missing O atom near the interface of noncrystalline SiO₂ with the β-Ga₂O₃(2̄01) surface, 6.1 Å into the β-Ga2O3 from interface 1, total charge 0, reaction: the O vacancy + H2 → 2 H on its cations / r2SCAN (remark: one path at one site in one model; the H2 is bound to the site; not checked against measurements) / apparent activation energy relative to the separated neutral site and gas-phase H₂: 2.23 eV / energy of the final state with respect to the neutral site plus free H₂: 0.60 eV